formula; space group; case; theory; remark; result
Ge₃PbSi₂; Imm2, no. 44; As_Ge center (next to 2 Pb and 2 Si), 3.7% As-doped; PBE; -; density of states N(E) averaged over approximately EF ± 0.4 eV 0.118 states/eV per atom
Bi₂Pt₃S₂; I2₁3, no. 199; Va_S⁰ center, supercell of 28 atoms; r²SCAN; -; density of states N(E) averaged over approximately EF ± 0.4 eV 0.286 states/eV per atom
B₂FeNi; Amm2, no. 38; Al_Ni center, 1/6 substitution; PBEsol; -; "density of states N(E) averaged over approximately EF ± 0.4 eV 0.482 states/eV per atom; spin polarisation in the vicinity of the Fermi level -21.15 %; net spin magnetic moment per cell 7.198 μ_B; maximum local spin moment 1.209 μ_B"
Al₃GePd₂Pt₂; P1, no. 1; -; PW91; -; density of states N(E) averaged over approximately EF ± 0.4 eV 0.227 states/eV per atom
Th3Al2; P4/mbm; Y substituting for Th (14-fold site), 1 in 18; PBEsol; doubtful: the cells may differ in a second way, such as a distortion that only some of them made, so their differences needn't come from the stated change; density of states N(E) averaged over approximately EF ± 0.4 eV 1.235 states/eV per atom
NZr; Cmcm, no. 63; with -1.5% equibiaxial strain applied parallel to (112̄0); rev-vdW-DF2; -; density of states N(E) averaged over approximately EF ± 0.4 eV 0.250 states/eV per atom
ordered TiS₁.₅Se₀.₅; P3m1, no. 156; Va_Ti⁰ center (next to 6 S), supercell of 24 atoms; PBE+D3(BJ); doubtful: the average over energy may be far from the value at the Fermi level itself, and can even change the other way; density of states N(E) averaged over approximately EF ± 0.4 eV 0.423 states/eV per atom
Ir4C; Pm-3m; -; LDA; -; density of states N(E) averaged over approximately EF ± 0.4 eV 1.109 states/eV per atom
HgLi₄Na₂Pb; P4/mmm, no. 123; Va_Hg⁰ center, supercell of 32 atoms; PBEsol; -; density of states N(E) averaged over approximately EF ± 0.4 eV 0.395 states/eV per atom
B₂Co₂NiPt; Fmm2, no. 42; -; PBEsol; doubtful: the average over energy may be far from the value at the Fermi level itself, and can even change the other way; "density of states N(E) averaged over approximately EF ± 0.4 eV 0.874 states/eV per atom; spin polarisation in the vicinity of the Fermi level -28.65 %"
W2MoN3; P-6m2; Sb substituting for W, 1 in 8; PBE; -; density of states N(E) averaged over approximately EF ± 0.4 eV 0.313 states/eV per atom
Sn3SiGe4; P3m1; neutral Sn vacancy (site 1 of 3), 32-atom cell; LDA; -; density of states N(E) averaged over approximately EF ± 0.4 eV 0.240 states/eV per atom
Al₂C₄TaTi₅; P3m1, no. 156; -; RPBE; -; density of states N(E) averaged over approximately EF ± 0.4 eV 0.336 states/eV per atom
ordered Sn₀.₁Ge₀.₉; Cm, no. 8; -; LDA; -; density of states N(E) averaged over approximately EF ± 0.4 eV 0.058 states/eV per atom
ordered Zr₀.₅Ti₀.₅N; R3̄m, no. 166; Bᵢ⁰ center, supercell of 32 atoms; PBEsol; -; density of states N(E) averaged over approximately EF ± 0.4 eV 0.323 states/eV per atom
CoNi₃Si₈; Cmmm, no. 65; Au_Ni center (site 1 of 2), 1/6 substitution; PBEsol; -; density of states N(E) averaged over approximately EF ± 0.4 eV 0.263 states/eV per atom